DFT results

Q: What does DFT-HSE06 give for an O vacancy plus added NH near the interface between amorphous Al2O3 and the amorphous InGa3Zn2O8 beneath it (0.7 Å deep in a-Al2O3, measured from interface 1) (remark: one site in one model; shallow levels aren't counted; includes a wider rearrangement of the stack)?
A: The most stable defect charge state with the Fermi energy at the amorphous InGa3Zn2O8 valence-band edge is 2 e and the thermodynamically stable charge state for EF at the a-InGa3Zn2O8 CBM is 0.00 e.